Simulation summary

At the DD-r²SCAN level, F on O's site in monoclinic HfO2 in P21/c (on the O site with 3 Hf neighbours at a mean 2.08 Å, net spin 1 μB at charge 0 and 0 μB at charge -1) shows a mass-weighted displacement ΔQ between the charge states (0/-1) of 2.32 amu^½ Å and a largest displacement of an atom between the charge states (0/-1) of 0.13 Å.